Computed values

| Compound | Symmetry | System | Method | Remark | Result |
|---|---|---|---|---|---|
| Ti2BN | Cmcm | - | TASK | - | electronic DOS in a window of about ±0.2 eV centered on the Fermi energy 0.325 states/eV per atom |
| Pd2PtGe2 (010) | Cmc21 | 13.6 Å thick film | MS-B86bl | - | electronic DOS in a window of about ±0.2 eV centered on the Fermi energy 0.259 states/eV per atom |
| TiRu2Ni3Al4 | P4mm | - | DFT-HSE06 | - | electronic DOS in a window of about ±0.2 eV centered on the Fermi energy 0.302 states/eV per atom |
| Zr3GeO (110) | Cmcm | 13.4 Å thick film | DFT-HSE06 | - | electronic DOS in a window of about ±0.2 eV centered on the Fermi energy 0.465 states/eV per atom |
| Ta2Co6B (111) | Fm-3m | 8.5 Å thick film | DFT-r2SCAN | - | electronic DOS in a window of about ±0.2 eV centered on the Fermi energy 0.587 states/eV per atom; spin polarisation of the electronic states near the Fermi level -51.85 %; largest local spin magnetic moment μ_spin 0.988 Bohr magnetons |
| Sr2MgAu | - | (110) film, about 8 Å thick (on the ordered crystal's own axes), with Cu for the outermost Au | v2-sregTM | doubtful | electronic DOS in a window of about ±0.2 eV centered on the Fermi energy 0.916 states/eV per atom |
| Hf5C4N | I4/m | (001) surface, 6.9 Å film | DFT-PBEsol | - | electronic DOS in a window of about ±0.2 eV centered on the Fermi energy 0.190 states/eV per atom |
| Y2RhZn6 (11-20) | P-3m1 | 5.6 Å thick film | DFT-HSE06 | - | electronic DOS in a window of about ±0.2 eV centered on the Fermi energy 0.471 states/eV per atom |
| MoRhCo2 (11-20) | P3m1 | 8.0 Å thick film | DFT-r2SCAN | - | electronic DOS in a window of about ±0.2 eV centered on the Fermi energy 0.942 states/eV per atom; spin polarisation of the electronic states near the Fermi level -22.61 %; largest local spin magnetic moment μ_spin 2.164 Bohr magnetons |
| CrCo2 (010) | Cmcm | 6.4 Å thick film | optB86b-vdW+SOC | - | electronic DOS in a window of about ±0.2 eV centered on the Fermi energy 1.384 states/eV per atom; largest local spin magnetic moment μ_spin 0.921 Bohr magnetons; largest orbital moment magnitude on any atom 0.056 Bohr magnetons |
| Hf3Mn2Pd (110) | P4/mmm | 4.5 Å thick film | DFT-r2SCAN | - | electronic DOS in a window of about ±0.2 eV centered on the Fermi energy 0.740 states/eV per atom; spin polarisation of the electronic states near the Fermi level -0.21 %; largest local spin magnetic moment μ_spin 3.332 Bohr magnetons |
| BaCaPt (101) | P4/nmm | 12.2 Å thick film | BEEF-vdW | doubtful | electronic DOS in a window of about ±0.2 eV centered on the Fermi energy 0.524 states/eV per atom |
| Ti2Co2Pd | P4/mbm | - | DFT-PBEsol | - | electronic DOS in a window of about ±0.2 eV centered on the Fermi energy 0.927 states/eV per atom; shear modulus (VRH average) 65.13 GPa; isotropic Young's modulus in the Voigt–Reuss–Hill (VRH) scheme 175.7 GPa; second-order elastic constant C11 271.0 GPa; second-order elastic constant C12 178.1 GPa; second-order elastic constant C13 144.9 GPa |
| ScIrCoGa (110) | F-43m | 10.7 Å thick film | DFT (LDA) | - | electronic DOS in a window of about ±0.2 eV centered on the Fermi energy 0.669 states/eV per atom; largest local spin magnetic moment μ_spin 0.092 Bohr magnetons |
| Sc3CoIn3Ge2 (10-10) | P-62m | 6.1 Å thick film | DFT (LDA) | - | electronic DOS in a window of about ±0.2 eV centered on the Fermi energy 0.728 states/eV per atom |
| RuCo2Ni2Al5 | Amm2 | - | DFT-r2SCAN | - | electronic DOS in a window of about ±0.2 eV centered on the Fermi energy 0.314 states/eV per atom; spin polarisation of the electronic states near the Fermi level 24.80 %; largest local spin magnetic moment μ_spin 0.831 Bohr magnetons |